Simulation summary

Q: What does HSE06 give for Si₂O₃Cl₂ (I2₁3)?
A: The calculated least direct gap is 7.41 eV.

Task: estimate the HSE06 result for Gd₂ScGaO₆ (P2₁/c) (remark: without LO-TO splitting).
Answer: highest zone-center phonon frequency 679 cm⁻¹

Task: estimate the r²SCAN result for the (112̄4) facet of LiSrAlF₆ (LiSAF).
Answer: surface energy 0.67 J/m²

Task: estimate the r²SCAN result for Mg₃WN₄ (Pm).
Answer: formation energy -1.05 eV per atom

Task: estimate the r2SCAN+rVV10 result for Ni₂ScTe₄ (P3̄m1) (remark: the magnetic order is undecided).
Answer: largest atomic moment 0.50 μB, magnetisation 0.09 T, size of the spin polarisation at Fermi level 20 % and lead of parallel spins over the best other order -3 meV per magnetic atom

Task: estimate the r2SCAN+rVV10 result for InGaSb2 (Pna21).
Answer: volume 31.4 Å³ per atom

Task: estimate the PBEsol result for Ti₂V₃CrB₂C₄ (Amm2).
Answer: volume 9.1 Å³ per atom

Task: estimate the PBEsol result for the (102) surface of Ta2Ir2AlSb (I-42d).
Answer: work function 4.41 eV

Task: estimate the r²SCAN result for a dilute O solute in Sc17Ti4Ta4C21 (P-1).
Answer: heat of solution of O on C's site -7.56 eV, heat of solution of O on C's site at saturation -0.71 eV and change of volume by one atom of O on C's site -4.2 Å³

Q: What does r²SCAN give for Na₂PbS₂ (P3̄m1)?
A: The formation energy is -1.02 eV per atom.

Task: estimate the r²SCAN result for YAgS₂ (Pnma).
Answer: formation energy -1.57 eV per atom

Q: What does r²SCAN give for CoCuAl₂ (Fm3̄m)?
A: The volume is 12.2 Å³ per atom.

Q: What does r²SCAN give for the (303̄1) facet of Sc₆InGa (P6̄m2)?
A: The surface energy is 1.27 J/m².

Task: estimate the r²SCAN result for the (001) facet of Li₈Th₃ZrTe₁₂ (P2) (remark: may be polar).
Answer: surface energy 0.65 J/m²

Task: estimate the r2SCAN+rVV10 result for Ba₂PdF₆ (Cmce).
Answer: net magnetic moment 0.00 μB per atom

Task: estimate the r2SCAN+rVV10 result for Gd(C₂H₃O₂)₂(HCO₂)·2H₂O (P2₁/m) (remark: the magnetic order is undecided).
Answer: net magnetic moment 0.28 μB per atom